1. Mg₂CuGaSe₄ in I4̄2m, lattice parameters set to Mg₂CuGaS₄ values: DSH calculated bandgap 3.5 eV
2. NbMoSeTe₃ in P3m1: HSE06 (remark: doubtful: it includes the strain energy of another functional's geometry) ΔHf -0.6 eV/atom
3. CsLiTe in P4/nmm: PBEsol ΔHf -1.1 eV/atom
4. TaSi in I41/amd, on the lattice of TaAl: PBEsol ρλ figure of merit for basal-plane transport 8.245 10⁻¹⁶ Ω m², ρ0λ along c 8.186 10⁻¹⁶ Ω m²
5. MgFePt2 in P4/mmm, +1% biaxial strain in the (001) plane: PBEsol+DMFT largest lasting magnetic moment of any d shell in the paramagnetic regime 2.826 μ_B, largest instantaneous d-electron local moment 2.971 μ_B
6. Cu₃VS₃Se in R3m: HSE06 calculated direct gap Eg,dir 2.306 eV
7. Ba₃Sr in Pm3̄m: PBEsol λe-ph 0.486, mean free path le of conduction electrons at room temperature 4.305 nm
8. VSi in Pnma: r²SCAN ΔHf -0.4 eV/atom
9. InGaAl₂N₄ in I4̄2m: GW (G0W0 from r2SCAN) calculated direct gap Eg,dir 3.311 eV
10. Cd₂Al₂O₅ in Ima2: r2SCAN+D3(BJ) (remark: doubtful) orientationally averaged effective hole mass (harmonic average) 2.141 m_e
11. RbK2TlBr4 in P2/m: PBEsol cell volume per atom 36 A^3/atom
12. ScInAl₂N₄ in R3̄m: SOGGA static dielectric constant 28
13. V₂SiSb₃ in P4̄m2, lattice parameters set to Ti₂SiSb₃ values: PBEsol electron-phonon resistivity at 300 K 117 μΩ-cm
14. YPtAu₂ in I4/mmm: PBEsol cell volume per atom 18 A^3/atom
15. CdZn₅S₄Se₂ in P3m1: HSE06 (remark: without LO-TO splitting) top zone-centre optical mode 333 1/cm
16. Li3AlGa2O6 in C2/m: r²SCAN cell volume per atom 9 A^3/atom
17. AlB₃Sb₄ in R3m: SCAN+rVV10 cell volume per atom 21 A^3/atom
18. BeHg3Se2Te2 in Pmm2: PBEsol bulk elastic modulus 51 GPa
19. LaPdZn₂ in R3m: PBEsol near-Fermi-level density of states (DOS, window half-width ≈ 0.2 eV) 0.660 states/eV per atom, avg. Fermi velocity vF 4.358 10⁵ m/s
20. Ga₂TaNbO₈ in Cm: LDA (remark: doubtful) orientationally averaged effective hole mass (harmonic average) 2.872 m_e
21. BaPtGe₃ in I4mm: PBEsol electron-phonon resistivity at 300 K 19 μΩ-cm
22. SrPbO3 in R-3: SevenNet-0 (machine-learned potential) lowest ω_opt(Γ) (< 0 if imaginary) 90.95 1/cm
23. K2O in P42/mnm: PET-OMAD-S (machine-learned potential) bulk elastic modulus 26 GPa
24. SrLaZn2Si2 in P-3m1: LDA (remark: doubtful: the average over energy may be far from the value at the Fermi level itself, and can even change the other way) near-Fermi-level density of states (DOS, window half-width ≈ 0.2 eV) 0.427 states/eV per atom
25. Zn₂PCl₂ in C2/m, lattice parameters set to Hg₂PCl₂ values: PBEsol (remark: without LO-TO splitting) top zone-centre optical mode 391 1/cm
26. BAl₂N₃ in Cc, (100) biaxial strain, ε∥ = +2%, ε⊥ = 0: r2SCAN+D4 average high-frequency dielectric constant 4.543, polarization-averaged long-wavelength refractive index 2.131
27. BaMgOPo in P6₃mc, +1% (0001) biaxial strain: r²SCAN (remark: without LO-TO splitting) top zone-centre optical mode 631 1/cm
28. Pd4Si in Cmmm: PET-OMat-S (machine-learned potential) lowest ω_opt(Γ) (< 0 if imaginary) 86.04 1/cm
29. HfZn5 in Cmmm: r2SCAN+SOC cell volume per atom 15 A^3/atom
30. ScGaAl in Pmma: PET-MAD-S 1.6 (machine-learned potential) cell volume per atom 18 A^3/atom
31. AcScWO₆ in P312: HSE06+BSE binding energy Eb of the lowest-energy direct exciton 1.136 eV, lowest optically allowed excitonic transition energy 3.999 eV, refractive index n at 589 nm with electron-hole interaction 2.138
32. Ca₃Cu₂Zn₂P₄ in P3̄m1, -1.5% [0001] uniaxial strain: MN15 calculated bandgap 2.2 eV